Simulation summary

According to r²SCAN, a Ta substitutional on Mo (site 2 of 2) in Mo3Ir (space group #131) (-1.2% (001) epitaxial strain, dopant fraction 1/24) (remark: doubtful: the cells may differ in a second way, such as a distortion that only some of them made, so their differences needn't come from the stated change) has a mean density of states in a window of roughly ±0.4 eV centred on E_F of 0.987 states/eV per atom.
At the r²SCAN level, a neutral Au-on-Cu antisite in L12 Cu3Au (space group Pm-3m) (32-atom cell) shows a mean density of states in a window of roughly ±0.4 eV centred on E_F of 0.280 states/eV per atom.
At the BLYP level, Ni4AgCuSn2 (space group #123) shows a mean density of states in a window of roughly ±0.4 eV centred on E_F of 0.527 states/eV per atom.
According to PBEsol, a Ga substitutional in hexagonal close-packed platinum (1 out of 36) (remark: doubtful) has a mean density of states in a window of roughly ±0.4 eV centred on E_F of 1.426 states/eV per atom.
At the PBEsol level, WTiSe4 (space group #187) shows a mean density of states in a window of roughly ±0.4 eV centred on E_F of 0.332 states/eV per atom.
At the LDA level, a neutral Ge monovacancy (site 7 of 7) in ordered Sn0.2Si0.1Ge0.7 (space group #8) (supercell of 30 atoms) shows a mean density of states in a window of roughly ±0.4 eV centred on E_F of 0.240 states/eV per atom.
According to PW91, Li (space group Im-3m) has a mean density of states in a window of roughly ±0.4 eV centred on E_F of 0.474 states/eV per atom.
According to r²SCAN, neutral Ta on the W site in TaW2 (space group #69) (supercell of 36 atoms) has a mean density of states in a window of roughly ±0.4 eV centred on E_F of 0.497 states/eV per atom.
According to r²SCAN, ordered W0.8Mo0.2N (space group #187) has a mean density of states in a window of roughly ±0.4 eV centred on E_F of 0.533 states/eV per atom.
At the PBEsol level, S substituting for P (next to 1 Ge, 2 Mg and 1 Zn) in Mg2ZnSi2GeP6 (space group Cm) (16.7% S) shows a mean density of states in a window of roughly ±0.4 eV centred on E_F of 0.179 states/eV per atom.
At the r²SCAN level, neutral interstitial C in copper (supercell of 27 atoms) shows a mean density of states in a window of roughly ±0.4 eV centred on E_F of 0.306 states/eV per atom.
At the PBEsol level, a La substitutional on Y in NaCl-type yttrium antimonide (1 out of 16) shows a mean density of states in a window of roughly ±0.4 eV centred on E_F of 0.166 states/eV per atom.